First-principles data

| formula | symmetry | case | method | remark | net magnetization [μ_B/atom] |
|---|---|---|---|---|---|
| TaFe6Ga | P4/mmm | -3% uniaxial strain along [001] | r2SCAN meta-GGA | - | 1.5 |
| potassium uranium oxide KUO$_3$ | Pm$\bar{3}$m | - | HSE06 hybrid DFT | - | 0.2 |
| Cu$_2$MnSiS$_3$Se | Cm | with the lattice vectors of Cu$_2$CdSiS$_3$Se | PBEsol+SOC | - | 0.6 |
| Ti$_3$Ru intermetallic | Fm$\bar{3}$m | - | WC | - | 0.5 |
| CrV2NbN4 | I-4m2 | - | DFT (PBEsol) | doubtful | 0.2 |
| Ti$_2$Si$_2$O$_7$ | C2/m | - | vdW-DF | - | 0.2 |
| Ti3Co5Al4 | Pmm2 | +4.5% biaxial strain in the (010) plane | DFT (PBEsol) | - | 0.0 |
| magnesium manganese oxide Mg$_6$MnO$_8$ | Fm$\bar{3}$m | -1% uniaxial deformation along [001] | r2SCAN meta-GGA | - | 0.2 |
| MnPd intermetallic | P4/mmm | under biaxial strain of +3% in the (001) plane | HSE06 hybrid DFT | not the ground state | 2.4 |
| manganese ruthenium chloride MnRuCl$_6$ | C2/m | - | DFT-LDA | - | 0.8 |
| Fe3Se3S | R-3m | - | PBEsol+SOC | - | 1.0 |
| neptunium chromium germanide NpCr$_2$Ge$_2$ | I4/mmm | - | DFT (PBEsol) | - | 0.8 |